Calculated properties

[r2SCAN] Nb8 Rh1 [I4/mmm, #139]: volume = 17 Å³/atom
[r2SCAN] Zr7Ir3 [P63mc]: volume = 21 Å³/atom
[r2SCAN] Al3 Hf3 Pd2 Rh1 [P-62m, #189]: volume = 17 Å³/atom
[r2SCAN] CaPd2Ag3 [P6/mmm]: volume = 19 Å³/atom
[r2SCAN+U] Ca2 Mn1 O6 Ta1 [P21/c, #14]: volume = 12 Å³/atom
[r2SCAN] Rh4 Sc3 Sn1 [R-3m, #166]: volume = 16 Å³/atom
[r2SCAN] HfTi3C2Sb2 [P3m1]: volume = 16 Å³/atom
[r2SCAN] Ag2 Ge4 Y3 [C2/m, #12]: volume = 21 Å³/atom
[r2SCAN] Ti2Nb3Cu2 [C2/m]: volume = 16 Å³/atom
[r2SCAN] Na3CmO4 [Fmmm]: volume = 13 Å³/atom
[r2SCAN] MgTaCoIr [F-43m]: volume = 15 Å³/atom
[r2SCAN] Ca2 F8 Hg1 Li1 [P-1, #2]: volume = 13 Å³/atom
[r2SCAN] Li4YNp3S8 [R-3m]: volume = 21 Å³/atom
[r2SCAN] C2 Sc3 Se2 Ti1 [P3m1, #156]: volume = 16 Å³/atom
[r2SCAN] As2 C1 V4 [Pbam, #55]: volume = 13 Å³/atom
[r2SCAN] Ir1 Mo3 Nb4 [Pmmm, #47]: volume = 17 Å³/atom
[r2SCAN+rVV10] As1 Br1 Cl6 Cs2 [Fm-3m, #225]: volume = 31 Å³/atom
[r2SCAN+rVV10] Ge1 Se4 Th5 [Immm, #71]: volume = 26 Å³/atom
[r2SCAN] Ba5 Bi1 Pd2 [I4/mcm, #140]: volume = 38 Å³/atom
[r2SCAN] BaIn4F12 [Im-3m]: volume = 19 Å³/atom
[r2SCAN] Au12 In1 Mg3 [P4/mmm, #123]: volume = 18 Å³/atom
[r2SCAN+rVV10] Ca2 O1 Sb2 Sr1 Yb1 [I4mm, #107]: volume = 26 Å³/atom
[r2SCAN] Ta3VW4 [P4/mmm]: volume = 16 Å³/atom
[r2SCAN] Be1 Ga4 Ir5 [P4/mmm, #123]: volume = 13 Å³/atom